Simulation summary

## sinoite (disilicon dinitride oxide), hydrogen–phosphorus complex (H_i–P_Si), charge-state-specific ground-state geometry
HSE06 results
remark: not checked against measurements
lowest diagonal component of the elastic dipole tensor in its principal axes, for charge state -2 and a Fermi level at the valence band edge (positive if it swells the crystal): 10.9 eV
intermediate principal value of the elastic dipole tensor (positive = expansive) for charge state -2, Fermi level at the VBM: 14.7 eV
most positive principal value of the elastic dipole tensor for charge state -2, Fermi level pinned at the VBM (positive for an expansive defect): 21.8 eV

## zinc-blende gallium monoarsenide [F-43m, #216], iron at an interstitial site, charge-state-specific ground-state geometry
r2SCAN results
lowest diagonal component of the elastic dipole tensor in its principal axes, for charge state +2 and a Fermi level at the valence band edge (positive if it swells the crystal): 6.6 eV
intermediate principal value of the elastic dipole tensor (positive = expansive) for charge state +2, Fermi level at the VBM: 6.6 eV
most positive principal value of the elastic dipole tensor for charge state +2, Fermi level pinned at the VBM (positive for an expansive defect): 8.1 eV

## wurtzite BeO [P63mc], B on Be's site next to Li on Be's site, in its lowest form at each charge
HSEsol results
remark: not checked against measurements
lowest eigenvalue of the elastic dipole tensor in charge state 0 (positive for lattice expansion): 1.0 eV
second-largest principal component of the elastic dipole tensor for charge state 0 (positive if the defect expands the lattice): 2.0 eV
maximum eigenvalue of the elastic dipole tensor Pij for q = 0 (positive = expansive): 4.0 eV

## corundum (aluminum(III) oxide), zinc–germanium complex (Zn_Al–Ge_Al), charge-state-specific ground-state geometry
HSE06 results
remark: not checked against measurements
lowest eigenvalue of the elastic dipole tensor in charge state 0 (positive for lattice expansion): 8.6 eV
second-largest principal component of the elastic dipole tensor for charge state 0 (positive if the defect expands the lattice): 11.0 eV
maximum eigenvalue of the elastic dipole tensor Pij for q = 0 (positive = expansive): 11.0 eV

## zinc-blende gallium monophosphide [F-43m, #216], zinc–tellurium complex (Zn_Ga–Te_P), charge-state-specific ground-state geometry
r2SCAN results
remark: not checked against measurements
lowest eigenvalue of the elastic dipole tensor in charge state 0 (positive for lattice expansion): 7.1 eV
second-largest principal component of the elastic dipole tensor for charge state 0 (positive if the defect expands the lattice): 8.0 eV
maximum eigenvalue of the elastic dipole tensor Pij for q = 0 (positive = expansive): 8.0 eV

## diamond (carbon), silicon–beryllium complex (Si_C–Be_C), charge-state-specific ground-state geometry
DD-r2SCAN results
remark: the pair may not be bound
lowest diagonal component of the elastic dipole tensor in its principal axes, for charge state -2 and a Fermi level at the valence band edge (positive if it swells the crystal): 35.3 eV
intermediate principal value of the elastic dipole tensor (positive = expansive) for charge state -2, Fermi level at the VBM: 38.0 eV
most positive principal value of the elastic dipole tensor for charge state -2, Fermi level pinned at the VBM (positive for an expansive defect): 38.0 eV

## HfZrO4 [Pc], Al on Zr's site next to Ti on Hf's site, an ordered alloy, in its lowest form at each charge
DD-r2SCAN results
remark: the pair may not be bound; the supercell may bias an open shell's anisotropy; not checked against measurements
lowest diagonal component of the elastic dipole tensor in its principal axes, for charge state -3 and a Fermi level at the valence band edge (positive if it swells the crystal): -2.3 eV
intermediate principal value of the elastic dipole tensor (positive = expansive) for charge state -3, Fermi level at the VBM: 2.3 eV
most positive principal value of the elastic dipole tensor for charge state -3, Fermi level pinned at the VBM (positive for an expansive defect): 12.1 eV

## hexagonal La2O3 [P-3m1], Sr on La's site next to a vacancy of O, in its lowest form at each charge
HSE06 results
remark: the supercell may bias an open shell's anisotropy; not checked against measurements
lowest eigenvalue of the elastic dipole tensor in charge state 0 (positive for lattice expansion): 2.9 eV
second-largest principal component of the elastic dipole tensor for charge state 0 (positive if the defect expands the lattice): 6.1 eV
maximum eigenvalue of the elastic dipole tensor Pij for q = 0 (positive = expansive): 6.9 eV

## C-type yttrium sesquioxide, vacancy–calcium complex (Va_O–Ca_Y), charge-state-specific ground-state geometry
HSE06 results
remark: not checked against measurements
lowest diagonal component of the elastic dipole tensor in its principal axes, for charge state -1 and a Fermi level at the valence band edge (positive if it swells the crystal): 3.0 eV
intermediate principal value of the elastic dipole tensor (positive = expansive) for charge state -1, Fermi level at the VBM: 3.8 eV
most positive principal value of the elastic dipole tensor for charge state -1, Fermi level pinned at the VBM (positive for an expansive defect): 5.8 eV

## rock-salt magnesium monoxide, gallium–boron complex (Ga_Mg–B_Mg), charge-state-specific ground-state geometry
HSE06 results
remark: not checked against measurements
lowest diagonal component of the elastic dipole tensor in its principal axes, for charge state +2 and a Fermi level at the valence band edge (positive if it swells the crystal): -0.2 eV
intermediate principal value of the elastic dipole tensor (positive = expansive) for charge state +2, Fermi level at the VBM: 1.6 eV
most positive principal value of the elastic dipole tensor for charge state +2, Fermi level pinned at the VBM (positive for an expansive defect): 7.5 eV

## o-hafnium(IV) oxide [Pca21, #29], hydrogen–tantalum complex (H_i–Ta_Hf), charge-state-specific ground-state geometry
DD-r2SCAN results
remark: not checked against measurements
lowest eigenvalue of the elastic dipole tensor in charge state 0 (positive for lattice expansion): -4.4 eV
second-largest principal component of the elastic dipole tensor for charge state 0 (positive if the defect expands the lattice): -1.2 eV
maximum eigenvalue of the elastic dipole tensor Pij for q = 0 (positive = expansive): 1.1 eV

## CuAu-I ordered InGaAs2 [P-4m2], Sn on In's site next to a vacancy of Ga, an ordered alloy, in its lowest form at each charge
HSE06 results
remark: not checked against measurements
lowest diagonal component of the elastic dipole tensor in its principal axes, for charge state -2 and a Fermi level at the valence band edge (positive if it swells the crystal): -7.0 eV
intermediate principal value of the elastic dipole tensor (positive = expansive) for charge state -2, Fermi level at the VBM: -6.5 eV
most positive principal value of the elastic dipole tensor for charge state -2, Fermi level pinned at the VBM (positive for an expansive defect): -4.1 eV

## diamond cubic elemental silicon, chromium–gold complex (Cr_i–Au_Si), charge-state-specific ground-state geometry
HSE06 results
remark: the spin is unsure
lowest diagonal component of the elastic dipole tensor in its principal axes, for charge state +1 and a Fermi level at the valence band edge (positive if it swells the crystal): 5.5 eV
intermediate principal value of the elastic dipole tensor (positive = expansive) for charge state +1, Fermi level at the VBM: 5.5 eV
most positive principal value of the elastic dipole tensor for charge state +1, Fermi level pinned at the VBM (positive for an expansive defect): 9.1 eV

## α-quartz silicon(IV) oxide, lithium–carbon complex (Li_i–C_O), charge-state-specific ground-state geometry
HSE06 results
remark: not checked against measurements
lowest diagonal component of the elastic dipole tensor in its principal axes, for charge state -1 and a Fermi level at the valence band edge (positive if it swells the crystal): -3.2 eV
intermediate principal value of the elastic dipole tensor (positive = expansive) for charge state -1, Fermi level at the VBM: 3.9 eV
most positive principal value of the elastic dipole tensor for charge state -1, Fermi level pinned at the VBM (positive for an expansive defect): 6.1 eV

## B4 zinc monoxide, technetium substituting for zinc, charge-state-specific ground-state geometry
HSEsol results
remark: not checked against measurements
lowest diagonal component of the elastic dipole tensor in its principal axes, for charge state +3 and a Fermi level at the valence band edge (positive if it swells the crystal): 11.2 eV
intermediate principal value of the elastic dipole tensor (positive = expansive) for charge state +3, Fermi level at the VBM: 18.5 eV
most positive principal value of the elastic dipole tensor for charge state +3, Fermi level pinned at the VBM (positive for an expansive defect): 18.5 eV

## wurtzite gallium mononitride [P63mc, #186], oxygen–iron complex (O_N–Fe_Ga), charge-state-specific ground-state geometry
DD-r2SCAN results
remark: not checked against measurements
lowest eigenvalue of the elastic dipole tensor in charge state 0 (positive for lattice expansion): 2.3 eV
second-largest principal component of the elastic dipole tensor for charge state 0 (positive if the defect expands the lattice): 4.0 eV
maximum eigenvalue of the elastic dipole tensor Pij for q = 0 (positive = expansive): 4.3 eV

## zinc-blende indium monophosphide, ruthenium substituting for indium, charge-state-specific ground-state geometry
HSE06 results
remark: the spin is unsure
lowest diagonal component of the elastic dipole tensor in its principal axes, for charge state -1 and a Fermi level at the valence band edge (positive if it swells the crystal): -10.8 eV
intermediate principal value of the elastic dipole tensor (positive = expansive) for charge state -1, Fermi level at the VBM: -4.8 eV
most positive principal value of the elastic dipole tensor for charge state -1, Fermi level pinned at the VBM (positive for an expansive defect): -4.8 eV

## β-carborundum, silver substituting for silicon, charge-state-specific ground-state geometry
DD-r2SCAN results
remark: not checked against measurements
lowest diagonal component of the elastic dipole tensor in its principal axes, for charge state +1 and a Fermi level at the valence band edge (positive if it swells the crystal): 6.7 eV
intermediate principal value of the elastic dipole tensor (positive = expansive) for charge state +1, Fermi level at the VBM: 14.5 eV
most positive principal value of the elastic dipole tensor for charge state +1, Fermi level pinned at the VBM (positive for an expansive defect): 14.5 eV

## ZrSiO4 (zirconium(IV) silicate) [I41/amd, #141], yttrium–fluorine complex (Y_Zr–F_O), charge-state-specific ground-state geometry
HSEsol results
remark: the supercell may bias an open shell's anisotropy; not checked against measurements
lowest diagonal component of the elastic dipole tensor in its principal axes, for charge state +1 and a Fermi level at the valence band edge (positive if it swells the crystal): 9.5 eV
intermediate principal value of the elastic dipole tensor (positive = expansive) for charge state +1, Fermi level at the VBM: 13.5 eV
most positive principal value of the elastic dipole tensor for charge state +1, Fermi level pinned at the VBM (positive for an expansive defect): 16.7 eV

## cubic scandium sesquioxide [Ia-3, #206], vacancy–magnesium complex (Va_O–Mg_Sc), charge-state-specific ground-state geometry
HSE06 results
remark: not checked against measurements
lowest diagonal component of the elastic dipole tensor in its principal axes, for charge state -1 and a Fermi level at the valence band edge (positive if it swells the crystal): -1.4 eV
intermediate principal value of the elastic dipole tensor (positive = expansive) for charge state -1, Fermi level at the VBM: -0.6 eV
most positive principal value of the elastic dipole tensor for charge state -1, Fermi level pinned at the VBM (positive for an expansive defect): 0.2 eV

## α-quartz germanium(IV) oxide, tin at an interstitial site, lowest-energy structure on the migration pathway
PBEsol results
remark: not checked against measurements
lowest diagonal component of the elastic dipole tensor in its principal axes, for charge state +2 and a Fermi level at the valence band edge (positive if it swells the crystal): 0.8 eV
intermediate principal value of the elastic dipole tensor (positive = expansive) for charge state +2, Fermi level at the VBM: 5.4 eV
most positive principal value of the elastic dipole tensor for charge state +2, Fermi level pinned at the VBM (positive for an expansive defect): 12.1 eV

## diamond-cubic Ge [Fd-3m], As on Ge's site next to a vacancy of Ge, in its lowest form at each charge
HSE06 results
remark: the spin is unsure
lowest diagonal component of the elastic dipole tensor in its principal axes, for charge state -1 and a Fermi level at the valence band edge (positive if it swells the crystal): -10.6 eV
intermediate principal value of the elastic dipole tensor (positive = expansive) for charge state -1, Fermi level at the VBM: -10.6 eV
most positive principal value of the elastic dipole tensor for charge state -1, Fermi level pinned at the VBM (positive for an expansive defect): -1.0 eV

## zinc-blende aluminium arsenide, copper substituting for aluminum, charge-state-specific ground-state geometry
r2SCAN results
remark: not checked against measurements
lowest diagonal component of the elastic dipole tensor in its principal axes, for charge state -1 and a Fermi level at the valence band edge (positive if it swells the crystal): -4.7 eV
intermediate principal value of the elastic dipole tensor (positive = expansive) for charge state -1, Fermi level at the VBM: -0.2 eV
most positive principal value of the elastic dipole tensor for charge state -1, Fermi level pinned at the VBM (positive for an expansive defect): -0.2 eV

## 2H-aluminium nitride, hafnium–carbon complex (Hf_Al–C_N), charge-state-specific ground-state geometry
r2SCAN results
remark: not checked against measurements
lowest diagonal component of the elastic dipole tensor in its principal axes, for charge state +1 and a Fermi level at the valence band edge (positive if it swells the crystal): 12.8 eV
intermediate principal value of the elastic dipole tensor (positive = expansive) for charge state +1, Fermi level at the VBM: 15.1 eV
most positive principal value of the elastic dipole tensor for charge state +1, Fermi level pinned at the VBM (positive for an expansive defect): 15.1 eV